Computed values

We ran LAK on r2SCAN geometries on a Zn atom (bonded to 4 O; 2.49 Å from the defect) at an O vacancy holding two H (charge +2; as one H on metal and a hydroxyl; the missing O was bonded to 4 Zn; nearest metals Zn at 2.1 Å, Zn at 2.2 Å, Zn at 2.3 Å, Zn at 2.8 Å and Zn at 3.7 Å) in amorphous Ga-Zn oxide (Ga:Zn = 1:5) (remark: such values missed their lab check; a learned potential made the glass) and found that its electric quadrupole interaction constant C_Q(⁶⁷Zn) is -15.5 MHz.

When the point defect Ce_{Mg} in B1 magnesium oxide is calculated with G0W0 from r2SCAN + r2SCAN relaxation energies (remark: less sure for a partly filled d or f shell; an unsure finite-size correction; the host's gap may be too narrow; not converged with the cell's size; not checked against measurements), the transition level ε(+2/+1) measured from the VBM is 3.57 eV.

When thermal ALD of Ru on Ru(0001) from RuCl4, then O2 (doses: 10 Pa for 2 s then 100 Pa for 10 s, with 5 s purges) is calculated with a mean-field microkinetic model on optB88-vdW//rev-vdW-DF2 (worse than guessing on published processes) (remark: this model missed its lab check; no growth of Ru, with solid RuO2 favoured; that may be false, as this functional puts deposition too far uphill), the net growth per cycle of ruthenium at a deposition temperature of 100 °C is 0.00 atoms/nm², the net growth per cycle of ruthenium at a deposition temperature of 200 °C is 0.00 atoms/nm², the net growth per cycle of ruthenium at a deposition temperature of 300 °C is 0.00 atoms/nm² and the net growth per cycle of ruthenium at a deposition temperature of 400 °C is 0.00 atoms/nm².

When (2,4-dimethylpentadienyl)(ethylcyclopentadienyl)ruthenium adsorbed on a full inhibitor layer of trimethoxy(propyl)silane (bound by Si(nPr)(OMe)3 + H* → SiC5H13O2* + CH4O; 2.8 per nm²), less one molecule per cell, on amorphous SiO2 with 4.1 OH per nm² (1.45 nm² cell, gas at 10 Pa) is calculated with transition-state theory on optB88-vdW//r2SCAN+rVV10 (remark: not checked against measurements; one patch of a glass that a learned potential made; the slab has a lower form; with estimated vibrations), the log10(θ) at adsorption-desorption equilibrium for the intact molecule, 250 °C, reactions ignored is -3.9.

When the reaction of the adsorbed tetramethylethylenediamine complex Ni(tmeda)Cl2 with adsorbed AlCl2 to yield the adsorbates Ni(tmeda)Cl and AlCl3 on NiAl(110) terminated by aluminum and nickel (tmeda: tetramethylethylenediamine) is calculated with RPBE//rev-vdW-DF2 (remark: this method puts whole depositions too far uphill), the energy of reaction with all species adsorbed separately is -0.91 eV.

When interstitial H in amorphous InGaZnO4 of low density (5.24 g/cm³) (168-atom sample no. 2) is calculated with HSE06 + transition-state theory with r2SCAN prefactors (remark: a learned potential made the glass; the activation energy is too high, to judge by measurements), the Ea from an Arrhenius fit of the defect diffusivity over 100–400 °C, charge state +1 is 0.99 eV and the log10 of the Arrhenius prefactor of the diffusivity in cm²/s for charge +1 between 100 and 400 °C is -2.6.

We ran TASK on W replacing Ga near the interface of an amorphous SiO2 layer on amorphous InGaZnO4 (6.1 angstroms inside the InGaZnO4 (amorphous) from interface 1) (remark: one site in one model; the glass itself may hold the carrier; includes a wider rearrangement of the stack; an unsure charge correction; the same calculation in HSE06 missed its lab check) and found that its +3/+2 trap level above the valence band edge of amorphous InGaZnO4 is 2.10 eV.

We ran r2SCAN+rVV10 on zinc blende Ga0.75Sc0.25N with La on 8.33% of the cation sites (stress-free, one quasi-random Ga32Sc12La4N48 cell) and found that its effective coordination number of Ga is 4.0, its average bond length of Ga is 1.969 angstrom, its effective coordination number of Sc is 4.0, its average bond length of Sc is 2.078 angstrom, its effective coordination number of La is 4.0 and its average bond length of La is 2.335 angstrom.

We ran PBEsol + dilute-defect thermodynamics with r2SCAN vibrations on the point defect Ti_{Al} in titanium trialuminide [I4/mmm] (Wyckoff site of multiplicity 2 (4/mmm) in the D022-ordered structure) (remark: not checked against measurements) and found that its base-10 logarithm of the equilibrium number of defects per lattice site at 400 °C in the stoichiometric compound is -9.3, its log10 ceq (per lattice site) at 400 °C, Al-rich by 0.2 at.% is -15.9 and its log10 ceq (per lattice site) at 400 °C, Ti-rich by 0.2 at.% is -2.7.

When the reaction SiH3(NiPr2) → SiH2(NiPr2)* + H* (SiH3(NiPr2) = (diisopropylamino)silane) on Mo (110), bare (cell footprint 1.12 nm², gas pressure set to 10 Pa) is calculated with transition-state theory on optB88-vdW//r2SCAN+rVV10 (remark: r2SCAN+rVV10 missed its lab check on sticking probabilities; an upper limit; no saddle was found), the log10 of the site-normalised net rate (s⁻¹) at 150 °C, parallel reactions not considered is 4.3, the log10 of the site-normalised net rate (s⁻¹) at 250 °C, parallel reactions not considered is 4.3, the log10 of the site-normalised net rate (s⁻¹) at 350 °C, parallel reactions not considered is 4.3 and the log10 of the site-normalised net rate (s⁻¹) at 450 °C, parallel reactions not considered is 4.2.

When an In atom (bonded to 6 O; 3.96 Å from the defect) at an O vacancy holding one H (charge +1; as H on metal; the missing O was bonded to 2 In and 2 Ga; nearest metals Ga at 1.8 Å, Ga at 2.0 Å, In at 2.3 Å, In at 2.4 Å and Ga at 3.4 Å) in amorphous indium gallium zinc oxide with an atomic ratio of In:Ga:Zn = 4:1:1 is calculated with r²SCAN (remark: not checked against measurements; a learned potential made the glass; without the cell's charged background, about 0.2 eV higher per unit of positive charge; with the core hole its sign may differ), the initial-state chemical shift of the In 1s binding energy from its mean in the defect-free film is -0.20 eV and the initial-state ΔBE(In 1s) vs. the same atom without the defect is 0.14 eV.

We ran HSE06 ΔSCF on r2SCAN geometries on the point defect Ge_{N} in w-aluminum nitride (charge -1, atom: N with 4 Al at 1.85 to 1.90 Å, 3.2 Å from the defect) (remark: such values missed their lab check) and found that its N 1s core-level shift (CLS) referenced to the ideal bulk crystal is -0.72 eV.

We ran DD-RSH-CAM on interstitial P in hexagonal La2O3 [P-3m1] (remark: this charge state isn't settled) and found that its shortest P–O bond length, q = +5 is 1.51 angstrom, its shortest P–O bond length, q = +3 is 1.58 angstrom and its shortest P–O bond length, q = -1 is 1.65 angstrom.

When gaseous RuOCl2 (name: dichlorooxoruthenium) is calculated with ωB97X-D3(BJ) (remark: a ground state's spin is unsure), the Ru partial atomic charge (Hirshfeld) is 0.56 e, the O partial atomic charge (Hirshfeld) is -0.18 e and the Hirshfeld charge per Cl atom is -0.19 e.

When tetragonal (P42/nmc) ZrO2 with Be on 3.12% of the cation sites and compensating vacancies on 1.56% of the O sites (clamped to the polar phase's (001) plane at 0% biaxial strain, in its own lowest orientation, one quasi-random Zr31BeO63 cell) is calculated with DFT-LDA (remark: not checked against measurements), the shortest axis of the pseudocubic unit cell is 5.015 angstrom, the intermediate edge length of the pseudocubic cell is 5.034 angstrom and the longest pseudocubic lattice parameter is 5.208 angstrom.

When the Sb–Cl bond in gas-phase SbCl is calculated with PBE0-D3(BJ)//ωB97X-D3(BJ) (remark: not checked against measurements), the bond dissociation energy (BDE) at 0 K is 3.18 eV.

We ran RPBE//r2SCAN+rVV10 on the ligand transfer F* + SiBr4 → Br* + SiFBr3, which hands Br to a top Hf atom (originally bonded to 5 F and 1 O) on amorphous HfO2 with 6.7 F per nm² (1.19 nm² cell) (remark: not checked against measurements; one patch of a glass that a learned potential made; the surface is metastable, as it has a lower form) and found that its energy of adsorption before the reaction step (negative if bound) is 0.37 eV, its net reaction energy including product desorption, relative to the separated reactants is -0.13 eV, its ΔE_rxn (separated reactants → adsorbed products, before desorption) is 0.24 eV and its E_des of the gaseous product is -0.38 eV.

When a Ti atom (bonded to 4 F, and to Ir of the surface) of intact adsorbed TiF4 on bare Ir(111) (coverage 0.98 per nm²) is calculated with RPBE ΔSCF on r2SCAN+rVV10 geometries (remark: its lab check passed, but had no case like this; its calibration, in a metal, may not carry over; less sure for a transition metal in a compound), the Ti 2p3/2 BE (vs. EF, one-point calibration to experiment) is 455.98 eV.

We ran r2SCAN-D4//ωB97X-D3(BJ) on gaseous RhI4 (name: rhodium tetraiodide) (remark: not checked against measurements; a ground state's spin is unsure; probably a little low, as the bonds to iodine come out too short) and found that its anion VDE is 3.74 eV.

When Y on Si's site in diamond cubic Si [Fd-3m] (charge 0, spin 1/2, about C1 symmetry, nucleus: Si with 3 Si at 2.32 to 2.35 Å and 1 Y at 2.80 Å, part of the defect and with the most spin) is calculated with r2SCAN on HSE06 geometries (remark: sensitive to the k-mesh; rough, as it's sensitive to the k-mesh; the isotropic part lacks core polarization), the isotropic part of the ²⁹Si hyperfine tensor is -284 MHz and the silicon-29 dipolar hyperfine coupling constant (A∥ − A_iso)/2 is -36.0 MHz.

When the reaction Ti-O + H2 → Ti-H + H-O of one molecule with one Ti-O bond in TiO2 glass (attack on Ti bonded to 5 O, cleaving one 1.82 Å bond to O that bridges 2 Ti at 146°, site chosen for low product energy) is calculated with rev-vdW-DF2 on r2SCAN+rVV10 geometries (remark: the same calculation in r2SCAN+rVV10 missed its lab check on reaction energies; a learned potential made the glass; other bonds change too; the search is unsure in glasses with a metal; reducing the cations instead may be far more favourable; the attacked bond doesn't fully break), the ΔE_rxn (vs. free molecule + empty glass, negative = favourable) is 0.50 eV.

When the gas-phase dissociation ZrCl3(NEt2) → ZrCl2(NEt2) + Cl is calculated with PBE0-D3(BJ)//ωB97X-D3(BJ) (remark: not checked against measurements), the bond dissociation energy (BDE) at 0 K is 4.99 eV.

When one NH3 molecule in amorphous sp²-bonded BN (at one cell's lowest site, centred 2.03 Å from the nearest atom of the undisturbed glass, closest contact N to B 1.53 Å, at rest) is calculated with r2SCAN+rVV10 (remark: the glass is a bond-switching model; bonds of the glass change; for the intact gas, which may also react with the glass), the 7th highest guest harmonic frequency in the frozen-host approximation is 960 cm⁻¹, the 8th highest guest harmonic frequency in the frozen-host approximation is 890 cm⁻¹, the 9th highest guest harmonic frequency in the frozen-host approximation is 660 cm⁻¹, the 10th highest guest harmonic frequency in the frozen-host approximation is 440 cm⁻¹, the 11th highest guest harmonic frequency in the frozen-host approximation is 340 cm⁻¹ and the 12th highest guest harmonic frequency in the frozen-host approximation is 220 cm⁻¹.

We ran LAK on r2SCAN geometries on an In atom (bonded to 6 O; 3.79 Å from the defect) at an O vacancy (charge 0; the missing O was bonded to 4 In; nearest metals In at 1.6 Å, In at 1.8 Å, In at 2.4 Å, In at 2.5 Å and In at 3.7 Å) in In2O3 in the amorphous phase (remark: such values missed their lab check, which had only other elements; a learned potential made the glass) and found that its C_Q (e²qQ/h) of ¹¹⁵In is 150 MHz.

We ran rev-vdW-DF2//r2SCAN+rVV10 on the reaction N-H* + HfCp(NMe2)3 → N-Hf(C5H5)(NMe2)2* + HNMe2 (HfCp(NMe2)3 = (cyclopentadienyl)tris(dimethylamido)hafnium) at a full inhibitor layer of 2,2,6,6-tetramethyl-3,5-heptanedione (enol) (bound by Hthd + NH2* → C11H19O2* + NH3; 1.7 per nm²), less one molecule per cell, on amorphous Si3N4 with 4.3 NH2 and 4.3 NH per nm² (1.16 nm² cell) (remark: not checked against measurements; its edge-sharing tetrahedra may be unusually reactive; one patch of a glass that a learned potential made; the reference layer relaxed to a lower form; the slab has a lower form) and found that its ΔETS (vs. separated reactants) is 0.28 eV, its ETS − EIS, with the adsorbed state as initial state (IS) is 1.10 eV, its TS energy on the inhibited surface relative to that on the uninhibited surface, each at its best site is 0.58 eV, its ΔE, separated reactants → adsorbed products is -0.04 eV and its energy of the separated products relative to the separated reactants is -0.34 eV.

We ran PBE0-D3(BJ) on r2SCAN+rVV10 geometries on the reaction Si-O + HF → Si-F + H-O of one molecule with one Si-O bond in low-k organosilicate glass (SiCOH) with a 1:1 CH3:Si ratio (Si22C22O33H66 supercell) (mean value for 3 representative bonds) (remark: the same calculation in r2SCAN+rVV10 missed its lab check on reaction energies; the glass is a bond-switching model) and found that its ΔE_rxn (vs. free molecule + empty glass, negative = favourable) is -0.29 eV.

We ran GGA-PBEsol on the nonpolar Pbcn phase of HfO2 with 6.25% cation-site Al and 3.12% anion-site F substitution (cell and ions relaxed to zero stress, single Hf30Al2O62F2 SQS cell) (remark: not checked against measurements) and found that its relative energy (polar Pca2_1 phase = 0) is 36.1 meV per formula unit.

We ran rev-vdW-DF2 on the reaction CH3Cl* → CH3* + Cl* on Al/Ir-terminated IrAl(110) (remark: this method missed its lab check) and found that its activation barrier relative to the adsorbed reactant is 0.94 eV and its ETS relative to the gas-phase reactant is 0.51 eV.

When the reaction NH2NH* → NHNH* + H* on W(110) is calculated with harmonic transition-state theory on rev-vdW-DF2 (remark: this method missed its lab check on barriers), the log₁₀ of the forward rate constant kf (s⁻¹) at 200 °C is 4.8, the log₁₀ of the forward rate constant kf (s⁻¹) at 300 °C is 6.4, the log₁₀ of the forward rate constant kf (s⁻¹) at 400 °C is 7.5 and the log10(k_rev/s⁻¹) at 300 °C, per site at unit coverages is -2.4.

When a vacancy of Al next to a vacancy of O in θ-Al2O3 [C2/m] (charge +1, spin 1, on the Al site with 4 O at a mean 1.77 Å and the O site with 3 Al at a mean 1.83 Å, about C1 symmetry, nucleus: O with 3 Al at 1.79 to 1.94 Å, 4.8 Å from the atom with the most spin) is calculated with r2SCAN on HSE06 geometries, the oxygen-17 quadrupole coupling constant (QCC) is -6.04 MHz and the Voronoi atomic spin population ρ is 0.452 electrons.

We ran r²SCAN on the Fd-3m germanium host with tin impurities at 3.12% occupancy of the Ge site (1.4×10²¹ cm⁻³) (neutral dopants in a periodic supercell, undoped r2SCAN lattice parameters) (remark: not checked against measurements) and found that its calculated ΔEg from dopant-induced strain only is -0.051 eV.

When Ti at the Σ11 (113)[1-10] symmetric tilt grain boundary in fcc Rh (substituting for Rh, 1.19 solute atoms per nm²) is calculated with r2SCAN + Landauer transport (remark: this method missed its lab check on pure metals' clean boundaries; may not be converged), the solute contribution to the specific grain boundary resistance is 0.046 fΩ m², the resistance–area product (RA) is 0.241 fΩ m², the average electron reflection coefficient is 36.2 % and the Landauer–Büttiker conductance per unit area is 1.506 ×10¹⁵ S/m².